With r2SCAN, we obtain for Th at the coincidence interface of Ir(111) with Ti-terminated TiN(111) (most stable site, one solute atom per 1.02 nm², matched at 16:13 surface cells, rotated by 13.9°, TiN strained by 0.8% and 0.8%) (remark: an idealized interface, with no sites tried inside the TiN) a shortest Th-Ir distance from the solute of 2.80 Å, a Bader charge of solute Th of 1.70 e, a Hirshfeld spin moment of the Th solute of 0.00 μB and a volume of the Voronoi polyhedron around the Th solute of 16.4 Å3. Calculations on non-resonant production of the fragment ion pair Al⁺ + SiH3O⁻ by electron impact on gaseous Al(OSiH3) with PBE0-D3(BJ)//ωB97X-D3(BJ) (remark: not checked against measurements) yield a 0 K thermochemical limit for the reaction of 8.72 eV. Calculations on Os on the Si site in quartz (SiO2) in P3_221 (net spin 2 μB at charge -2 and 3 μB at charge -3) with HSE06 (remark: a lower electronic state was found; an unsure charge correction; such barriers missed their lab check, and real ones can be far lower) yield a classical barrier for electron capture at charge state -2 (configuration-coordinate diagram) of 0.15 eV and a ΔE_b for e⁻ capture (Marcus), initial charge state -2 of 0.14 eV. Calculations on wurtzite-structure AlN with 6.25% cation-site occupancy by hafnium and 2.08% charge-compensating metal-site vacancies ((0001) film at -1% biaxial strain, one quasi-random Al44Hf3N48 cell) with PBEsol (remark: not checked against measurements) yield a piezoelectrically stiffened longitudinal sound velocity along the c axis of 9.50 km s⁻¹. With transition-state theory on rev-vdW-DF2//r2SCAN+rVV10, we obtain for the reaction OH* + EtOH → OEt* + H2O (EtOH = ethanol) on TiN(111) covered by a complete O layer continuing the N sublattice, with H on one third of the O atoms (0.93 nm² cell, gas at 10 Pa) (remark: this method missed its lab check on sticking probabilities) a log10(r_net / s⁻¹) per site at 150 °C, competing reactions neglected of -19.4, a log10(r_net / s⁻¹) per site at 250 °C, competing reactions neglected of -15.8, a log10(r_net / s⁻¹) per site at 350 °C, competing reactions neglected of -13.3 and a log10(r_net / s⁻¹) per site at 450 °C, competing reactions neglected of -11.4. With r2SCAN, we obtain for a Ga atom (bonded to 4 O; 3.26 Å from the defect) at interstitial H (charge -1; as a hydroxyl; nearest metals Ga at 2.4 Å, Ga at 2.5 Å, Ga at 2.9 Å, In at 3.1 Å and Ga at 3.3 Å) in amorphous multicomponent oxide with In, Ga and Zn cations in a mole ratio of 1:4:1 (remark: not checked against measurements; a learned potential made the glass; metals trap two of the electrons, and in HSE06 such forms are almost never as stable as charge +1; without the cell's charged background, about 0.2 eV higher per unit of positive charge; with the core hole its sign may differ) a Ga 1s binding energy shift without final-state effects, relative to the Ga average in the defect-free film of 0.16 eV and an initial-state Ga 1s core-level binding energy shift relative to the same atom in the defect-free structure of -0.02 eV. With scalar-relativistic Hartree-Fock, we obtain for a pair of neutral Li atoms in vacuum (lowest electronic state found, spin-unrestricted) (remark: unlike r2SCAN's) a N_α − N_β at R = 0.125 Å of 4, a N_α − N_β at R = 0.4 Å of 2, a N_α − N_β at R = 0.45 Å of 2, a N_α − N_β at R = 1.4 Å of 2, a N_α − N_β at R = 1.5 Å of 2 and a N_α − N_β at R = 1.6 Å of 2. With ωB97M-V/SMD//B3LYP-D4, we obtain for hydrolytic Si–O bond scission of Si(OCH3)2(CH2CH2CH3)-OCH3 by H3O⁺ in aqueous acid (3 further explicit waters, etchant at 1 mol/L, associative path) (remark: this method missed its lab check; probably too high, as the hydronium must stay beside the bond) a reactant-complex free energy at 25 °C, referenced to the free reactants of 23.4 kJ/mol, a free energy of the Si–O bond-forming transition state TS1 relative to the isolated reactants at 25 °C of 83.1 kJ/mol, a ΔG_IM relative to the sum of the isolated reactants (adduct intermediate, T = 25 °C) of 71.1 kJ/mol, a free-energy change from the separated reactants to the second transition state (Si–O bond scission accompanied by hydrogen transfer) at 25 °C of 74.5 kJ/mol and a G(product complex) − G(separated reactants) at 25 °C of 25.5 kJ/mol.